Simulation summary

[r2SCAN] amorphous In-Ga-Zn oxide (In:Ga:Zn = 2:3:1), Ga atom (bonded to 5 O at 1.83 to 2.06 Å), defect-free, quenched sample 6 (remark: such values missed their lab check; a learned potential made the glass): ⁷¹Ga quadrupole coupling C_Q (eQV_zz/h) = -7.0 MHz, EFG tensor asymmetry = 0.78
[HSE06 on r2SCAN geometries] amorphous In-Ga-Zn-O (In:Ga:Zn = 1:2:1), Ga atom (bonded to 4 O; 3.08 Å from the defect) at an O vacancy holding one H (charge -1; as H on metal; the missing O was bonded to 1 In and 2 Ga; nearest metals Ga at 1.9 Å, Ga at 1.9 Å, Zn at 3.0 Å, Ga at 3.1 Å and Ga at 3.2 Å) (remark: such values missed their lab check; a learned potential made the glass; it may ionize in a larger cell; metals trap two of the electrons, and in HSE06 such forms are almost never as stable as charge +1; includes a lasting rearrangement of the glass): ⁷¹Ga quadrupole coupling C_Q (eQV_zz/h) = 17.4 MHz
[HSE06 on r2SCAN geometries] amorphous Ga-Zn oxide (Ga:Zn = 2:1), Ga atom (bonded to 4 O; 3.61 Å from the defect) at interstitial H (charge +1; as a hydroxyl; nearest metals Ga at 2.3 Å, Zn at 2.6 Å, Zn at 2.6 Å, Ga at 3.0 Å and Zn at 3.3 Å) (remark: such values missed their lab check; a learned potential made the glass): ⁷¹Ga quadrupole coupling C_Q (eQV_zz/h) = -19.8 MHz
[r2SCAN] amorphous In-Ga-Zn-O (In:Ga:Zn = 3:2:1), Ga atom (bonded to 4 O; to 6 O without the defect; 2.57 Å from the defect) at an O vacancy holding one H (charge +1; as H on metal; the missing O was bonded to 1 In, 2 Ga and 1 Zn; nearest metals Ga at 1.9 Å, In at 2.4 Å, Zn at 2.5 Å, Ga at 2.6 Å and Ga at 3.5 Å) (remark: such values missed their lab check; a learned potential made the glass): ⁷¹Ga quadrupole coupling C_Q (eQV_zz/h) = -19.9 MHz, EFG tensor asymmetry = 0.45
[HSE06 on r2SCAN geometries] amorphous gallium zinc oxide with an atomic Ga:Zn ratio of 5:1, Ga atom (bonded to 5 O; to 4 O without the defect; 2.92 Å from the defect) at interstitial H (charge +1; as a hydroxyl; nearest metals Ga at 2.3 Å, Ga at 2.4 Å, Ga at 2.7 Å, Ga at 2.9 Å and Ga at 3.0 Å) (remark: such values missed their lab check; a learned potential made the glass; the sign means little, as η is near 1): ⁷¹Ga quadrupole coupling C_Q (eQV_zz/h) = -22.7 MHz
[r2SCAN] amorphous Ga2O3, Ga atom (bonded to 4 O; 2.63 Å from the defect) at interstitial H (charge +1; as a hydroxyl; nearest metals Ga at 2.4 Å, Ga at 2.5 Å, Ga at 2.5 Å, Ga at 2.6 Å and Ga at 3.0 Å) (remark: such values missed their lab check; a learned potential made the glass): ⁷¹Ga quadrupole coupling C_Q (eQV_zz/h) = -12.2 MHz, EFG tensor asymmetry = 0.57
[LAK on r2SCAN geometries] amorphous In-Ga-Zn-O (In:Ga:Zn = 1:4:1), Ga atom (bonded to 6 O; to 5 O without the defect; 2.51 Å from the defect) at interstitial H (charge -1; as a hydroxyl; nearest metals Zn at 2.4 Å, Ga at 2.4 Å, Ga at 2.4 Å, Ga at 2.5 Å and Ga at 2.7 Å) (remark: such values missed their lab check; a learned potential made the glass; metals trap two of the electrons, and in HSE06 such forms are almost never as stable as charge +1; includes a lasting rearrangement of the glass): ⁷¹Ga quadrupole coupling C_Q (eQV_zz/h) = -17.8 MHz
[LAK on r2SCAN geometries] amorphous Ga-Zn oxide (Ga:Zn = 1:2), Ga atom (bonded to 4 O; 3.43 Å from the defect) at interstitial H (charge -1; as a hydroxyl; nearest metals Ga at 2.4 Å, Ga at 2.6 Å, Zn at 2.6 Å, Zn at 2.8 Å and Zn at 3.0 Å) (remark: such values missed their lab check; a learned potential made the glass; metals trap two of the electrons, and in HSE06 such forms are almost never as stable as charge +1): ⁷¹Ga quadrupole coupling C_Q (eQV_zz/h) = 18.8 MHz